Computed values

compound; space group; case; method; remark; result
Y-Sc-Ti-Pt compound Y2ScTi3Pt3; Amm2; -; DFT-r2SCAN; -; "density of states within about 0.4 eV of the Fermi level 0.907 states/eV per atom; energy of mixing from ScTiPt and YTiPt in the P-62m structure 2.438 meV/atom"
Ta-Mo-Pd compound Ta2MoPd; P4/mmm; -; OFR2; -; density of states within about 0.4 eV of the Fermi level 0.810 states/eV per atom
nickel germanide Ni2Ge; P-62m; As-on-Ge substitution (As_Ge) (site 1 of 2), 1/9 substitution; r2SCAN+rVV10+SOC; -; density of states within about 0.4 eV of the Fermi level 0.359 states/eV per atom
Co-Al compound Co2Al3; I4/mmm; -; HISS; -; "density of states within about 0.4 eV of the Fermi level 0.211 states/eV per atom; spin polarisation near the Fermi level 6.89 %; largest spin moment on one atom 1.058 μB"
Mg-Cu-Ga compound Mg6CuGa; Amm2; Li-on-Mg substitution (Li_Mg) (site 2 of 4), 1/24 substitution; DFT (LDA); -; density of states within about 0.4 eV of the Fermi level 0.329 states/eV per atom
fluorite-type PtAl2; Fm-3m; Si substituting for Pt, 1 in 8; SOGGA; -; density of states within about 0.4 eV of the Fermi level 0.336 states/eV per atom
La-Cu-Zn compound La3Cu4Zn7; C2/m; -; DFT-PBEsol; doubtful: it relaxed to a cell whose proportions differ from the given one's by over 8%; density of states within about 0.4 eV of the Fermi level 0.553 states/eV per atom
Ag-Cu-Al compound Ag3Cu3Al; R3m; In-on-Ag substitution (In_Ag) (site 3 of 3), 1/12 substitution; AM05; -; density of states within about 0.4 eV of the Fermi level 0.296 states/eV per atom